Computed values

We ran DFT-r2SCAN on NiCuZn intermetallic in #15 and found that its energy of formation is -0.12 eV per atom. When SrMgGa2Al2 intermetallic in #164 is calculated with DFT-r2SCAN, the energy of formation is -0.28 eV per atom.